Computed values

| Formula | Case | Theory | Remark | E_ads for reactive adsorption from the gas phase (negative if exothermic) [eV] |
|---|---|---|---|---|
| Ta(NMe2)5 adsorbed on Ir(111), with a quarter layer of O in fcc hollows (2×2) | coverage 0.98 per nm², reacted: split into TaC10H28N5 (on Ir and O) and 2 × H (on Ir), 3 C-H bonds opened and 1 N-H bond formed | r²SCAN+rVV10 | not checked against measurements; other products may be lower | -2.95 |